amorphous Al$_{2}$O$_{3}$ capped with amorphous HfO$_{2}$, O atom (bonded to 4 Hf at 2.00 to 2.37 Å; 2.2 Å from the defect's centre; 2.2 Å into the amorphous HfO2 from the interface) at an O vacancy (charge 0; 0.5 Å into the amorphous HfO2 from the interface) in a stack; DFT-HSE06 (remark: one small model of the interface); q$_{IAO}$(O) in the ground state: -0.72 e